DFT results

PBEsol + non-self-consistent spin-orbit coupling on rescaled r2SCAN geometries gives a free-standing 3.01 nm thick (111) film of RuAl (Pm-3m) (35 atomic layers, both faces Al-terminated) a Fermi-level DOS per atom of 0.832 states/(eV atom).
DFT-PBEsol gives randomly placed Al vacancies in CuAl₂ (I4/mcm) (Al-site fraction 4%, overall site fraction 2.9/100) a Fermi-level DOS per atom of 0.37 states/(eV atom).
DFT-PBEsol gives randomly placed interstitial O atoms in Al (Fm3̄m) (N_defects/N_sites = 2.9/100) a Fermi-level DOS per atom of 0.39 states/(eV atom).
RPBE on rescaled r2SCAN geometries gives a free-standing 0.79 nm diameter [100] nanowire of Ta (Im3̄m) (9 atoms in one repeat length) (remark: functionals differ widely on its moments; its moments gain little, and may vanish with more k-points) a Fermi-level DOS per atom of 1.62 states/(eV atom).
PBEsol + non-self-consistent spin-orbit coupling on rescaled r2SCAN geometries gives a free-standing 1.16 nm thick (100) film of Ir (Fm3̄m) (6 atomic layers thick, top surface covered by an ordered chlorine overlayer at 6.7 atoms nm⁻²) a DOS at EF per conductor atom of 0.932 states/(eV atom).
PBEsol on rescaled r2SCAN geometries predicts that a free-standing 1.23 nm thick (111) film of CoSi2 (Fm-3m) (12 atomic layers, both faces Si-terminated and cut 0.77 Å above the next Co layer, with 8.2 H atoms/nm² adsorbed in an ordered layer on the top face) has a DOS at EF per conductor atom of 0.449 states/(eV atom).
RPBE on rescaled r2SCAN geometries gives a free-standing 2.99 nm thick (100) film of Nb (Im3̄m) (thickness of 18 atomic planes) a Fermi-level DOS per atom of 1.32 states/(eV atom).
PBEsol on rescaled r2SCAN geometries gives a free-standing 0.62 nm thick (111) film of NiSi₂ (Fm3̄m) (6 atomic layers, Si termination top and bottom, bulk-truncated d12(Si–Ni) = 0.78 Å, ordered O adatoms (8 nm⁻²) on the top face only) a DOS at EF per conductor atom of 0.307 states/(eV atom).
r2SCAN on PBEsol geometries gives randomly placed Pt vacancies in PtAl (P213) (6.2 per 100 lattice sites, or 12% of the Pt sites) a Fermi-level DOS per atom of 0.22 states/(eV atom).
LDA on PBEsol geometries predicts that randomly placed Si atoms on Ni sites in NiSi (Pnma) (Ni-site fraction 6%, overall site fraction 3.1/100) (remark: a cell changed shape, which a film might not allow) has a Fermi-level DOS per atom of 0.33 states/(eV atom).
RPBE on rescaled PBEsol geometries gives a free-standing 1.4 nm thick (111) film of Co (Fm3̄m) (thickness of 7 atomic planes) a Fermi-level DOS per atom of 1.40 states/(eV atom).
DFT-PBEsol predicts that randomly placed Cu vacancies in CuAl (C2/m) (12.0 per 100 lattice sites, or 24% of the Cu sites) has a Fermi-level DOS per atom of 0.27 states/(eV atom).
LDA on PBEsol geometries predicts that amorphous-phase Ru₈₀Si₂₀ (from a melt-quench simulation) (remark: a learned potential made the glass) has a DOS(EF) of 0.89 states/(eV atom).
r2SCAN on PBEsol geometries gives randomly placed Mo vacancies in Mo2N (I41/amd) (12.0 per 100 lattice sites, or 18% of the Mo sites) (remark: the perfect host distorts too; even the perfect host changes shape in PBEsol, so it may not keep this structure) a Fermi-level DOS per atom of 0.49 states/(eV atom).
DFT (r2SCAN) predicts that a free-standing 0.95 nm diameter [110] nanowire of TaAs (I4₁md) (wire stoichiometry Ta₁₀As₁₀, 20 atoms in the 1D unit cell) (remark: partly reconstructed from the ideal cut) has a broadened density of states at the Fermi level (EF in the band gap) of 0.390 states/(eV atom).
LDA on PBEsol geometries gives randomly placed interstitial O atoms in CoAl (Pm3̄m) (N_defects/N_sites = 2.8/100) (remark: the interstitials may not be on their most stable site) a Fermi-level DOS per atom of 0.40 states/(eV atom).
LDA on PBEsol geometries predicts that randomly placed Si vacancies in RhSi (Pnma) (3.0 per 100 lattice sites, or 6% of the Si sites) has a Fermi-level DOS per atom of 0.38 states/(eV atom).
PBEsol on rescaled r2SCAN geometries gives a free-standing 1.8 nm thick (111) film of RhAl (Pm3̄m) (21 atomic layers, symmetric Al termination) a Fermi-level DOS per atom of 0.306 states/(eV atom).
RPBE on rescaled r2SCAN geometries gives a free-standing 0.91 nm thick (111) film of Mo (Im-3m) (10 atomic layers) a Fermi-level DOS per atom of 0.805 states/(eV atom).
RPBE on rescaled r2SCAN geometries predicts that a free-standing 1.71 nm thick (0001) film of Ru (P6₃/mmc) (8 atomic layers thick, top surface covered by an ordered hydrogen overlayer at 7.9 atoms nm⁻²) has a DOS at EF per conductor atom of 0.981 states/(eV atom).
DFT (r2SCAN) gives a free-standing 0.61 nm thick (110) film of NiAl (Pm-3m) (3 atomic layers, with 8.6 F atoms/nm² adsorbed in an ordered layer on the top face) a DOS at EF per conductor atom of 0.490 states/(eV atom).
r2SCAN on PBEsol geometries gives antisite disorder in Mo₃Si (Pm3̄n) (long-range atomic order 0.89, ordered limit 1, random limit 0) a Fermi-level DOS per atom of 0.49 states/(eV atom) and a ΔE per atom with respect to the ideal crystal of 0.074 eV/atom.
LDA on PBEsol geometries gives randomly placed H atoms on N sites in Ta₂N (P3̄m1) (N-site fraction 18%, overall site fraction 6.1/100) a Fermi-level DOS per atom of 0.46 states/(eV atom).
LDA on PBEsol geometries gives amorphous Ta30Ti45N25 (melt-quenched) (remark: one sample is partly crystalline; a learned potential made the glass) a DOS(EF) of 0.74 states/(eV atom).